First-principles data

When tetragonal lanthanum disilicate (P43212, #96) is calculated with PBEsol, the bulk modulus is 123 GPa.

When a (1 0 0)-oriented orthorhombic Cu3Ti surface (Pmmn, #59) (film thickness 6.4 Å) is calculated with HSE06, the DOS near E_F (about ±0.2 eV) is 0.648 states/eV per atom.

We ran HISS on the (110) surface of Cs2NaFeCl6 double perovskite (Fm-3m) (10.9 Å film) and found that its E_vac − E_CBM is 4.59 eV.

We ran HISS on the (110) surface of Ir3PtAl4 (P4/mmm) (4.1 Å film) and found that its DOS near E_F (about ±0.2 eV) is 0.425 states/eV per atom.

We ran HISS on a (1 0 0)-oriented orthorhombic ordered Cd0.8Hg0.2S0.8Te0.2 surface (Imm2, #44) (film thickness 8.5 Å) and found that its theoretical minimum direct band gap is 1.961 eV.

We ran HSE06 on monoclinic MoZr2HfC4 (C2/m, #12) and found that its DOS near E_F (about ±0.2 eV) is 0.280 states/eV per atom.

When ZrWMoN2 (Cc) is calculated with r2SCAN, the cell volume per atom is 12.2 A^3/atom.

When a nanosheet of triclinic CuC3NH4I (P-1, #2) (thickness of 2 layers) is calculated with HSE06+D3, the VBM depth below vacuum is 5.14 eV.

When a neutral N monovacancy (next to 6 Ta) in hexagonal V2Ta3CN4 (P-6m2, #187) (40-atom host supercell) is calculated with HISS, the DOS near E_F (about ±0.4 eV) is 0.213 states/eV per atom.

When a neutral Cr antisite on the Co site in orthorhombic CrCoMgS4 (Imma, #74) (28-atom supercell, referenced to the pure elements) is calculated with HSE06 (remark: doubtful: it includes the strain energy of another functional's geometry), the ΔE_f is -1.43 eV.

When a (1 0 0)-oriented orthorhombic Al3Ni5 surface (Pbam, #55) (film thickness 4.9 Å) is calculated with BLYP, the electron work function is 3.86 eV.

We ran SevenNet-0 (machine-learned potential) on Li5CuO4 (P-1) and found that its G_Hill is 35.05 GPa, its E_VRH is 87.99 GPa, its ν (Hill average) is 0.255, its longitudinal wave velocity of the polycrystalline aggregate is 6.082 km/s, its transverse sound velocity v_t of the polycrystalline aggregate is 3.487 km/s and its θ_D from the mean sound velocity is 547.5 K.

When a (0 0 1)-oriented monoclinic Sn2PdLa8 surface (C2/m, #12) (film thickness 12.9 Å) is calculated with PBEsol, the surface energy is 0.90 J m-2.

We ran r2SCAN on monoclinic La5BaSb6 (C2/m, #12) and found that its DOS near E_F (about ±0.4 eV) is 0.519 states/eV per atom.

When Nb2MoWSe8 (Pmm2) is calculated with optB88-vdW, the formation energy from the elements is -0.76 eV per atom.

We ran HSE06 on rhombohedral NbRbCl6 (R-3, #148) and found that its theoretical minimum direct band gap is 3.593 eV.

We ran r2SCAN on a neutral W antisite on the Rh site in hexagonal Co3Rh3W2 (P-6m2, #187) (24-atom host supercell) and found that its DOS near E_F (about ±0.4 eV) is 0.635 states/eV per atom, its spin polarisation in the vicinity of the Fermi level is -8.12 %, its net μ_spin per cell is 10.23 μB and its maximum spin magnetic moment on a single atom is 1.454 μB.

When trigonal BiSc2Ba3O9 (P-3m1, #164) is calculated with vdW-DF3-opt1, the DOS near E_F (about ±0.4 eV) is 0.600 states/eV per atom.

We ran r²SCAN+D3(BJ) on a nanosheet of tetragonal Hf3Te2 (I4/mmm, #139) (thickness of 3 layers) and found that its cleaving energy is 0.57 J m-2.

We ran PBEsol on a (1 0 0)-oriented monoclinic Ni3GeSi2 surface (P21/m, #11) (film thickness 11.4 Å) and found that its DOS near E_F (about ±0.2 eV) is 0.361 states/eV per atom.

When a neutral Ag monovacancy (next to 8 Ag and 4 Al) in monoclinic AlAg3 (C2/c, #15) (Ag-rich case, periodic cell with 32 atoms) is calculated with PBEsol, the ΔE_f is 0.93 eV.

When L12 TiIr3 (Pm-3m) is calculated with r²SCAN-L, the DOS near E_F (about ±0.4 eV) is 0.742 states/eV per atom.

We ran PBEsol on a (0 1 0)-oriented orthorhombic RbCO2 surface (Pbam, #55) (film thickness 11.3 Å) and found that its surface energy is 1.41 J m-2.

When orthorhombic Tl2KF7 (Cmmm, #65) is calculated with r2SCAN, the cell volume per atom is 16.5 A^3/atom.

When a neutral Al antisite on the Ga site in orthorhombic AlGaZnSc (Pmmm, #47) (32-atom host supercell) is calculated with r2SCAN, the DOS near E_F (about ±0.4 eV) is 0.295 states/eV per atom.

When trigonal PtZr6Sb2 (P31m, #157) is calculated with r2SCAN, the lattice parameter a is 7.849 Å and the unit-cell parameter c is 3.712 Å.

When a (1 0 0)-oriented orthorhombic AuTa2 surface (Fmmm, #69) (film thickness 9.1 Å) is calculated with r2SCAN, the surface energy is 2.46 J m-2.

We ran HSE06 on Hg incorporated on the Cu sublattice in chalcopyrite copper aluminum sulfide (I-42d, #122) (25% Hg doping) and found that its theoretical widest gap in the density of states around E_F is 1.842 eV and its theoretical energy gap between occupied and unoccupied states is 0.000 eV. In experiments on undoped CuAlS2 (chalcopyrite, I-42d), the band gap is 3.5 eV.

We ran r²SCAN+D3(BJ)-ATM on Na incorporated on the Ta sublattice (site 3 of 3) in 4Ha-tantalum diselenide (site fraction 1/12) and found that its DOS near E_F (about ±0.4 eV) is 0.545 states/eV per atom.

When a neutral Zr vacancy (3-fold site) in Zr3C2Sn (P63/mmc) (36-atom cell) is calculated with HSE06, the DOS near E_F (about ±0.4 eV) is 0.234 states/eV per atom.

When triclinic Al5Sc3Y16O36 (P1, #1) is calculated with MVS (remark: doubtful), the hole eff. mass (directional harmonic avg.) is 5.491 m_e.

When a (1 1 0)-oriented monoclinic Zn4Ba3Ge2 surface (C2/m, #12) (film thickness 8.2 Å) is calculated with r²SCAN+SOC, the DOS near E_F (about ±0.2 eV) is 0.592 states/eV per atom.